Simulation summary

Compound, Space group, System, Theory, E_surf [J/m2]
(20-1)-oriented Pt2MnSe6 surface, "C2/m, #12", -, DFT (r2SCAN), 0.04
Sm3Co2Ge4, C2/m, (20-1) surface, DFT (r2SCAN), 1.13
(100)-oriented half-Heusler CoVSb surface, -, -, DFT (r2SCAN), 1.44
(001)-oriented SnPt2Sb3 surface, "Pm, #6", -, DFT (r2SCAN), 1.01